compound & symmetry & system & method & remark & principal ²⁹Si hyperfine value (smallest in size) [MHz] & principal ²⁹Si hyperfine value (middle in size) [MHz] & principal ²⁹Si hyperfine value (largest in size) [MHz] \\
\hline
diamond cubic Si & Fd-3m & Ge on Si's site next to interstitial H, charge 0, spin 1/2, about C3v symmetry, nucleus: Si with 4 Si at 2.36 Å, 4.46 Å from the atom with the most spin, mean of 3 alike & DFT-HSE06 & this charge is never the stable one; probably depends on the cell's size; the isotropic part lacks core polarization & -8.37 & -8.49 & -9.20 \\